DFT results

We ran HSE12s on a (11-20)-oriented surface of LaScSe$_{2}$ (#166) (11.9 Å thick) and found that its work function φ is 2.56 eV.
We ran r2SCAN+D3(BJ) on zirconium replacing tantalum ($\mathrm{Zr_{Ta}}$) in trirutile Ta$_{2}$VO$_{6}$ (on 1 of 8 sublattice sites) (remark: not the ground state) and found that its ΔE$_{sub}$ is -1.93 eV.
When the (110) surface of VNbO4 (C2/m) (7.3 Å film) is calculated with PBEsol, the work function φ is 4.38 eV.
When ordered ZnSe$_{0.75}$Te$_{0.25}$ (#121) is calculated with PBEsol, the directional harmonic mean hole mass ⟨1/m$_{h}$*⟩⁻¹ is 0.208 m₀, the modulus of rigidity (Hill average) is 27.56 GPa, the VRH-averaged elastic modulus E is 71.97 GPa, the C$_{11}$ is 84.89 GPa, the C$_{12}$ is 50.09 GPa and the C$_{13}$ is 50.19 GPa.
We ran r2SCAN50 on a neutral germanium-site vacancy ($\mathrm{V_{Ge}}$) (site 8 of 11) in ordered Ge$_{0.6875}$Si$_{0.3125}$ (#8) (supercell size: 48 atoms) (remark: doubtful: the moment doesn't fit the electron count, so bands are partly filled on this k-mesh) and found that its calculated energy gap between occupied and unoccupied states is 0.000 eV, its net spin magnetic moment per cell is 1 μ_B and its max. atomic spin moment m$_{s}$ is 0.220 μ_B.
When a (0 1 0)-oriented surface of Pd$_{3}$Au$_{4}$Cu (#12) (4.0 Å thick) is calculated with PET-MAD-S 1.6 (machine-learned potential), the surface energy γ is 1.37 J/m2.
When lead replacing antimony ($\mathrm{Pb_{Sb}}$) in LaYSbTe (#160) (on 1 of 7 sublattice sites) is calculated with r²SCAN, the DOS near E$_{F}$ (about ±0.4 eV) is 0.410 states/eV per atom.
When a neutral aluminum-on-phosphorus antisite defect ($\mathrm{Al_{P}}$) (site 3 of 3) in Ga$_{6}$AlP$_{3}$As$_{4}$ (#44) (supercell size: 28 atoms) is calculated with HSE06 (remark: doubtful: the moment doesn't fit the electron count, so bands are partly filled on this k-mesh), the calculated largest E$_{g}$ near the Fermi energy is 0.895 eV, the calculated energy gap between occupied and unoccupied states is 0.000 eV, the net spin magnetic moment per cell is 1 μ_B and the max. atomic spin moment m$_{s}$ is 0.200 μ_B.
We ran r²SCAN on chromium replacing iron ($\mathrm{Cr_{Fe}}$) in MnFe (#187) (on 1 of 18 sublattice sites) and found that its lattice parameter along the a axis is 2.450 angstrom, its c-axis lattice parameter is 3.906 angstrom, its average nearest-neighbor distance at the 12-coordinate dopant site is 2.447 angstrom and its lattice volume change on a per-atom basis is 0.457 %.
When Na substituting for Nb in A15 Nb3Sn (Pm-3n) (1 in 24) is calculated with HSE06, the DOS near E$_{F}$ (about ±0.4 eV) is 0.725 states/eV per atom.
When a (10-10)-oriented surface of Pd$_{2}$Ga$_{2}$Al (#164) (11.0 Å thick) is calculated with optPBE-vdW, the DOS near E$_{F}$ (about ±0.2 eV) is 0.394 states/eV per atom.
When L12 Pd$_{3}$Cu is calculated with PET-OMAD-S (machine-learned potential), the enthalpy of formation is -0.05 eV per atom.
We ran PBEsol on Pd$_{6}$Ga$_{6}$AlCd$_{2}$ (#148) (remark: doubtful) and found that its DOS near E$_{F}$ (about ±0.4 eV) is 0.343 states/eV per atom.
We ran N12 on selenium replacing silver ($\mathrm{Se_{Ag}}$) (5-fold site) in Ag$_{6}$SiSO$_{8}$ (#141) (on 1 of 12 sublattice sites) (remark: doubtful: it includes the strain energy of another functional's geometry) and found that its ΔE$_{sub}$ is 0.46 eV.
We ran LDA on Zr$_{3}$Pt$_{2}$NiGe$_{3}$ (#44) (remark: doubtful: it includes the strain energy of another functional's geometry) and found that its enthalpy of formation is -0.96 eV per atom.
When Sr$_{2}$Pt$_{3}$AgSb$_{4}$ (#21) is calculated with r²SCAN, the DOS near E$_{F}$ (about ±0.4 eV) is 0.355 states/eV per atom.
We ran MGGAC on HoTlSe$_{2}$ (#166) and found that its magnetic moment is 1.00 μB per atom.
We ran r²SCAN on a neutral Ta vacancy (next to 4 Ru and 10 Ta) in Ta2Ru (Cmcm) (36-atom cell) and found that its average outward displacement of the defect's nearest neighbors is -0.034 angstrom and its maximum atomic displacement in the host lattice is 0.090 angstrom.
When the (100) surface of Y2AuSi2 (P4/mbm) (10.2 Å film) is calculated with v2-sregTM, the work function φ is 3.14 eV.
We ran r²SCAN on a neutral P vacancy (site 5 of 6) in GaAl4B3P8 (Cm) (32-atom cell) and found that its maximum atomic displacement in the host lattice is 0.514 angstrom.
We ran PBEsol on a neutral yttrium-on-antimony antisite defect ($\mathrm{Y_{Sb}}$) in YPb$_{2}$SbO$_{6}$ (#12) (supercell size: 40 atoms) (remark: doubtful: the moment doesn't fit the electron count, so bands are partly filled on this k-mesh) and found that its net spin magnetic moment per cell is 1.815 μ_B and its max. atomic spin moment m$_{s}$ is 0.247 μ_B.
We ran r²SCAN on a neutral lithium-site vacancy ($\mathrm{V_{Li}}$) in LiSr$_{2}$RuO$_{6}$ (#225) (supercell size: 40 atoms) and found that its DOS near E$_{F}$ (about ±0.4 eV) is 0.441 states/eV per atom.
We ran HSE06 on a (10-10)-oriented surface of Ta$_{4}$Nb$_{5}$ (#164) (16.1 Å thick) and found that its DOS near E$_{F}$ (about ±0.2 eV) is 1.079 states/eV per atom.
When Mn$_{4}$Fe$_{3}$RuNi$_{4}$Ga$_{4}$ (#215) is calculated with PBEsol+DMFT, the maximum long-time d-shell magnetic moment in the paramagnetic phase is 3.148 μ_B and the largest instantaneous d-shell moment m$_{inst}$ is 3.395 μ_B.
When a Zn-on-Cu substitution in Cu₂HgSnTe₄ (I-42m, no. 121) (substitution level 1/8) is calculated with mBEEF (remark: doubtful: it includes the strain energy of another functional's geometry), the ΔE$_{sub}$ is -0.16 eV.
We ran r²SCAN on Sn$_{3}$P$_{2}$Se$_{6}$ (#147) and found that its modulus of rigidity (Hill average) is 11.10 GPa, its VRH-averaged elastic modulus E is 30.09 GPa, its C$_{11}$ is 50.28 GPa, its C$_{12}$ is 34.52 GPa, its C$_{13}$ is 22.33 GPa and its C$_{33}$ is 53.71 GPa.
We ran HSE06 on the (001) surface of LaRhBN (P4/nmm) (14.9 Å film) (remark: doubtful: it includes the strain energy of another functional's geometry) and found that its surface energy γ is 0.98 J/m2.
When germanium replacing indium ($\mathrm{Ge_{In}}$) in Hf$_{4}$ZnInC$_{2}$ (#187) (on 1 of 4 sublattice sites) is calculated with SevenNet-0 (machine-learned potential), the ΔE$_{sub}$ is -0.14 eV.
When a neutral tellurium-on-selenium antisite defect ($\mathrm{Te_{Se}}$) in K$_{3}$NbSe$_{2}$Te$_{2}$ (#42) (supercell size: 32 atoms) is calculated with r²SCAN, the average outward displacement of the defect's nearest neighbors is 0.066 angstrom and the maximum atomic displacement in the host lattice is 0.270 angstrom.
We ran HSE06 on a (11-20)-oriented surface of CaCu$_{2}$As$_{2}$ (#164) (6.0 Å thick) and found that its DOS near E$_{F}$ (about ±0.2 eV) is 0.470 states/eV per atom.
When Ta substituting for Yb in YbRhIn5 (P4/mmm) (1 in 4) is calculated with r²SCAN (remark: doubtful), the DOS near E$_{F}$ (about ±0.4 eV) is 0.780 states/eV per atom.
We ran SCAN on CdSn$_{5}$Te$_{2}$S$_{4}$ (#12) (remark: doubtful: it includes the strain energy of another functional's geometry) and found that its mixing energy relative to CdSn$_{5}$Te$_{6}$ and CdSn$_{5}$S$_{6}$ in the C2/m structure is 44.13 meV/atom.